Simulation summary

With PET-OMat-S (machine-learned potential), we obtain for trigonal ordered GaP0.5As0.5 in P3m1 a highest zone-center phonon frequency of the computed cell of 340.7 cm-1. With PBE+D3(BJ), we obtain for a sheet of orthorhombic V2O2ClBr in Pmm2 (thickness 1 layer) (remark: doubtful) a work function φ of 4.91 eV. With PET-OMat-S+D3(BJ) (machine-learned potential), we obtain for In3Ga3Se2Te4 in Cm (remark: without LO-TO splitting) a highest-frequency Γ mode without LO–TO splitting of 267 cm-1. Calculations on the (11-20) surface of Pb2CGe in R3m (6.1 Å film) with PBEsol (remark: doubtful: the cells may differ in a second way, such as a distortion that only some of them made, so their differences needn't come from the stated change) yield a work function φ of 3.38 eV.